Computed values

[r²SCAN+rVV10] (10-1)-oriented Bi₃PS₃ surface [P2₁/m, no. 11], S termination above S and Bi: calculated electronic band gap of the surface = 0.50 eV
[DFT-r2SCAN] Pb2MoO5 [C2/m], (11-1) surface, ending in Pb over O: calculated electronic band gap of the surface = 3.11 eV
[r²SCAN+rVV10] (110)-oriented copper diselenite surface [C2/c, no. 15], O termination above Se and 2 O: calculated electronic band gap of the surface = 1.54 eV
[DFT-r2SCAN] (110)-oriented lead titanate surface [P2/c, no. 13], O termination above PbTi: calculated electronic band gap of the surface = 3.14 eV
[DFT-r2SCAN] CsTa3O6(SeO3)2 [P-3m1], (10-12) surface, ending in O over O and Se: calculated electronic band gap of the surface = 2.43 eV
[DFT-r2SCAN] (01-12)-oriented ScIn(BO₃)₂ surface [R-3, no. 148], half a plane of B₂O₂ termination above 2 O: calculated electronic band gap of the surface = 3.76 eV
[DFT-r2SCAN] 2H-CuScO2 [P63/mmc], (10-11) surface, ending in half a plane of Sc over O: calculated electronic band gap of the surface = 1.78 eV
[r²SCAN+rVV10] Cs2MoS4 [Pnma], (101) surface, ending in 2 S over Cs: calculated electronic band gap of the surface = 1.51 eV
[DFT-r2SCAN] (210)-oriented magnesium tetraborate surface [Cmcm, no. 63], BO (out of B₃O₆) termination above BO, B₂O₅ (out of B₃O₆) and Mg: calculated electronic band gap of the surface = 5.53 eV
[DFT-r2SCAN] (110)-oriented Ta₄Rh₅Sb₅ surface [I-4, no. 82], half a plane of Sb termination above Rh: calculated electronic band gap of the surface = 0.25 eV
[DFT-r2SCAN] (0001)-oriented Ba₂La₂ZnW₂O₁₂ surface [R-3, no. 148], Ba termination above 3 O: calculated electronic band gap of the surface = 3.66 eV
[DFT-r2SCAN] MgAl2O4 spinel [Fd-3m], (110) surface, ending in half a plane of Al over O: calculated electronic band gap of the surface = 4.33 eV
[r²SCAN+rVV10] stibnite Sb2S3 [Pnma], (100) surface, ending in S over Sb: calculated electronic band gap of the surface = 1.47 eV
[DFT-r2SCAN] (001)-oriented RbEr₂Cu₃S₅ surface [Cmcm, no. 63], half a plane of RbCuS termination above S (remark: 4f levels left out): calculated electronic band gap of the surface = 1.32 eV
[r²SCAN+U] (241)-oriented Mg₃VO₄ surface [Cmmm, no. 65], Mg₃VO₄ termination above Mg₃VO₄: calculated electronic band gap of the surface = 0.70 eV
[r²SCAN+rVV10] (010)-oriented Ba₂TiS₄ surface [P2₁/m, no. 11], S termination above Ba₂TiS₂: calculated electronic band gap of the surface = 2.46 eV
[r²SCAN+rVV10] (100)-oriented Sr₃AlAs₃ surface [Cmce, no. 64], 2 Sr termination above 2 As: calculated electronic band gap of the surface = 1.27 eV
[r²SCAN+rVV10] (110)-oriented chalcopyrite cadmium germanium arsenide surface, As termination above CdGe: calculated electronic band gap of the surface = 0.16 eV
[DFT-r2SCAN] NaCu2(SeO4)2(OH)2 [C2/m], (20-1) surface, ending in O over O, Se and H: calculated electronic band gap of the surface = 0.44 eV
[DFT-r2SCAN] (100)-oriented La₂MgZnS₅ surface [Cmc2₁, no. 36], La₂MgZnS₅ termination above La₂MgZnS₅: calculated electronic band gap of the surface = 1.38 eV
[r²SCAN+U] (110)-oriented Ni₂Sc₂O₇ surface [Fd-3m, no. 227], half a plane of O termination above half a plane of NiSc, half a plane of O and NiScO₃: calculated electronic band gap of the surface = 0.57 eV
[DFT-r2SCAN] (110)-oriented ZnAlON surface [Pmc2₁, no. 26], ZnAlON termination above ZnAlON: calculated electronic band gap of the surface = 1.80 eV
[DFT-r2SCAN] BaGa2B2O7 [Cmcm], (100) surface, ending in half a plane of BaO over B: calculated electronic band gap of the surface = 4.06 eV
[r²SCAN+rVV10] SrCd2As2 [P-3m1], (10-11) surface, ending in Cd over As: calculated electronic band gap of the surface = 0.69 eV
[r²SCAN+rVV10] (110)-oriented chalcopyrite-type zinc tin antimonide surface, Sb termination above ZnSn: calculated electronic band gap of the surface = 0.10 eV
[r²SCAN+rVV10] (010)-oriented Sb₂SeS₂ surface [Pnma, no. 62], Sb₂SeS₂ termination above Sb₂SeS₂: calculated electronic band gap of the surface = 0.34 eV
[DFT-r2SCAN] (20-1)-oriented BaCu₂F₈ surface [C2, no. 5], F termination above F and Cu: calculated electronic band gap of the surface = 1.26 eV
[r²SCAN+rVV10] (010)-oriented C₁₆H₁₂N₂O₅Pb surface [C2/c, no. 15], 2 O termination above 2 H: calculated electronic band gap of the surface = 1.99 eV
[r²SCAN+rVV10] (010)-oriented SnGe₃Te₄ surface [Pmn2₁, no. 31], 2 Ge termination above SnTe₄: calculated electronic band gap of the surface = 0.56 eV
[DFT-r2SCAN] (10-11)-oriented SrZn₂P₂ surface [P-3m1, no. 164], Zn termination above P: calculated electronic band gap of the surface = 1.09 eV
[DFT-r2SCAN] (001)-oriented orthorhombic perovskite strontium zirconate surface [Pnma, no. 62], 2 O termination above O: calculated electronic band gap of the surface = 4.03 eV
[DFT-r2SCAN] (100)-oriented orthorhombic neodymium orthoborate surface, BO₃ termination above Nd (remark: 4f levels left out): calculated electronic band gap of the surface = 4.44 eV